compound & symmetry & theory & formation energy [eV per atom] & experiment \\
\hline
Cu2BCl6 & Ibam & r2SCAN+U+rVV10 & -0.81 & - \\
Zr4SnC2P & P-6m2 & r²SCAN & -1.07 & - \\
Sr2NiZn4Ga3 & P-4m2 & r²SCAN & -0.32 & - \\
NdCr2B6 & Immm & r²SCAN & -0.52 & - \\
YNiIn & Pnma & r²SCAN & -0.53 & - \\
Ba2PdCuP2 & P-6m2 & r²SCAN & -0.99 & - \\
CsTlCdSe2 & C2/m & r2SCAN+rVV10 & -0.88 & - \\
FeCo5 & P4/mmm & r²SCAN & 0.00 & - \\
Ti6O11 & P-1 & r2SCAN+U & -3.25 & - \\
La3Mg4Al2 & C2/m & r²SCAN & -0.19 & - \\
CoVAsO6 & P-31c & r2SCAN+U & -1.71 & - \\
LaPt2As2 & P4/nmm & r²SCAN & -1.03 & - \\
Sc2CuSi & P21/m & r²SCAN & -0.58 & - \\
Tl2CuNp3O12 & P-1 & r2SCAN+U & -2.30 & - \\
LaYPt2Ge4 & Immm & r²SCAN & -1.00 & - \\
GaNpBr4 & Imma & r2SCAN+rVV10 & -1.36 & - \\
Tl2MnSnF6 & R-3 & r2SCAN+U & -2.34 & - \\
Ta2O5 (tantalum pentoxide) & C2/m & r²SCAN & -2.94 & Ta2O5 (phase not stated): formation enthalpy = -2090 kJ/mol (298 K) \\
Ag3PO4 (silver phosphate) & I-42m & r²SCAN & -1.20 & Ag3PO4 (P-43n): formation enthalpy = -1.302 eV/atom (298 K) \\
CeTcIrSi2 & I-4m2 & r²SCAN & -0.95 & - \\
La2Ni4PdAs3 & P-4m2 & r²SCAN & -0.82 & - \\
Nb2Mo4Zn3C3 & C2/c & r²SCAN & -0.19 & - \\
Ta2NbO6 & P42/mnm & r²SCAN & -2.83 & - \\
Sr3Cu2Si4 & C2/m & r²SCAN & -0.49 & - \\
Ca2AgNi2V3O12 & I41/acd & r2SCAN+U & -2.32 & - \\
C10H16Cl2N4 & C2/c & r2SCAN+rVV10 & -0.20 & - \\
Sc11Ir4Sn9 & Cmmm & r²SCAN & -0.77 & - \\
In2VCl2F2 & C2/m & r2SCAN+U+rVV10 & -1.78 & - \\
Ti2V2C3 & C2/m & r²SCAN & -0.73 & - \\
Hf2TiSe4 & C2/m & r²SCAN & -1.39 & - \\
C16H21BrO & P21 & r2SCAN+rVV10 & -0.10 & - \\
Gd2Ni12As7 & P-6 & r²SCAN & -0.55 & - \\